With hybrid DFT (HSE06), we obtain for the F(i)–H(i) center in hexagonal GaN (charge +1, spin 1/2, about C1 symmetry, nucleus: Ga with 4 N at 1.93 to 1.96 Å, 4.32 Å from the atom with the most spin) (remark: a lower, rearranged state exists) a quadrupole coupling eQVzz/h of ⁶⁹Ga of -6.82 MHz, a field-gradient asymmetry η of 0.07, a net spin on the atom (in its Voronoi cell) of 0.007 electrons, a net s spin on the atom (in its PAW sphere) of 0.001 electrons, a net p spin on the atom (in its PAW sphere) of 0.006 electrons and a net d spin on the atom (in its PAW sphere) of 0.002 electrons. Calculations on the N(O)–N(O) center in beta-Ga2O3 in C2/m (charge -1, spin 1/2, on the O site with 3 Ga at a mean 1.87 Å and the O site with 3 Ga at a mean 1.87 Å, about C2h symmetry, nucleus: Ga with 1 N at 1.90 Å and 5 O at 1.97 to 2.15 Å, 1.9 Å from the atom with the most spin, mean of 2 alike) with PBEsol on HSE06 geometries (remark: this charge is never the stable one) yield a quadrupole coupling eQVzz/h of ⁶⁹Ga of -33.8 MHz and a net spin on the atom (in its Voronoi cell) of 0.001 electrons. With hybrid DFT (HSE06), we obtain for the F(i)–H(i) center in InGaZnO4 in P2/m (Ga and Zn ordered in rows, charge +1, spin 1/2, about C1 symmetry, nucleus: Ga with 4 O at 1.81 to 1.86 Å, 2.6 Å from the atom with the most spin) (remark: a lower, rearranged state exists) a quadrupole coupling eQVzz/h of ⁶⁹Ga of 16.9 MHz, a field-gradient asymmetry η of 0.21, a net spin on the atom (in its Voronoi cell) of -0.008 electrons, a net s spin on the atom (in its PAW sphere) of -0.003 electrons and a net p spin on the atom (in its PAW sphere) of -0.006 electrons. Calculations on Ga on Hf's site in HfZrO4 in Pc (polar orthorhombic phase, Hf and Zr in alternate (001) planes, charge +1, spin 1, about C1 symmetry, nucleus: Ga with 5 O at 1.90 to 2.04 Å, part of the defect, 2.01 Å from the atom with the most spin) with DD-PBE0 on HSE06 geometries (remark: a lower, rearranged state exists) yield a quadrupole coupling eQVzz/h of ⁶⁹Ga of -16.1 MHz and a net spin on the atom (in its Voronoi cell) of -0.010 electrons. Calculations on Ga on Si's site in beta-Si3N4 in P63/m (charge 0, spin 1/2, about Cs symmetry, nucleus: Ga with 4 N at 1.85 to 1.95 Å, part of the defect, 1.95 Å from the atom with the most spin) with PBEsol on HSE06 geometries yield a quadrupole coupling eQVzz/h of ⁶⁹Ga of 18.9 MHz and a net spin on the atom (in its Voronoi cell) of -0.002 electrons. With r²SCAN on HSE06 geometries, we obtain for the C(O)–Ga(Si) center in low quartz (SiO2) (charge 0, spin 1/2, about C1 symmetry, nucleus: Ga with 2 O at 1.75 to 1.77 Å and 1 C at 1.89 Å, part of the defect, 1.89 Å from the atom with the most spin) a quadrupole coupling eQVzz/h of ⁶⁹Ga of 112 MHz and a net spin on the atom (in its Voronoi cell) of 0.003 electrons.